DFT results

* GaIn2As2Sb (P3m1), V_In^{×} (next to 4 As), supercell size: 24 atoms: GGA-PBE mean outward shift of the defect site's first shell of neighbours -0.296 Å, largest shift of a host atom 0.319 Å
* ordered Cd0.2Zn0.8Se (Cm), I_Se (site 5 of 5), 1 out of 15: r2SCAN meta-GGA lattice constant a 7.048 Å, lattice constant b 4.070 Å, lattice constant c 17.29 Å, mean distance from the doped site to its 4 nearest neighbours 2.942 Å, change in volume per atom 2.878 %
* Sb2Se3, neutral Se-on-Sb antisite (6-fold site) in a sheet, 30-atom cell, Sb-rich: GGA-PBEsol (remark: doubtful) formation energy 1.81 eV
* TaCu3Se4 (P-43m), S_Se, 1 out of 16: MACE-MPA-0 (machine-learned potential) substitution energy -0.20 eV
* (001)-oriented rock-salt ScN surface, thickness t = 9.0 Å: PW91 (remark: doubtful: the gap is so narrow that the bands may be crossed or inverted) calculated smallest direct gap 0.089 eV; vs experiment: bulk ScN (rock-salt, Fm-3m): smallest direct gap = 2.1 eV
* (100)-oriented CoCuLaGe2 surface (I-4m2), thickness t = 4.1 Å: GGA-PBEsol density of states within about 0.2 eV of the Fermi level 0.639 states/eV per atom
* (110)-oriented NbP surface (I41md), thickness t = 7.1 Å: RPBE (remark: doubtful: it includes the strain energy of another functional's geometry) surface energy 2.04 J/m2
* VAg3O4 (C2/c): GGA-PBE hole mass (harmonic mean over directions) 1.131 m_e
* CaAl2Si2-type Cd2BaAs2 (P-3m1), Al_Cd, x_Al = 25%: GGA-PBE lattice constant a 4.611 Å, lattice constant c 7.565 Å, mean distance from the doped site to its 4 nearest neighbours 2.710 Å, change in volume per atom -1.527 %
* (11-20)-oriented GaLiSe2 surface (R3m), thickness t = 8.1 Å: GGA-PBE ionization energy 5.75 eV
* ZrN (P63/mmc), (10-10) surface, 8.3 Å film: r2SCAN meta-GGA work function 3.59 eV; vs experiment: ZrN (Fm-3m): work function = 3.9 eV
* GeSiN2O (Cm), Sb_Si, 1 out of 6: DFT-LDA net spin moment of the cell 1 μB, largest spin moment on one atom 0.472 μB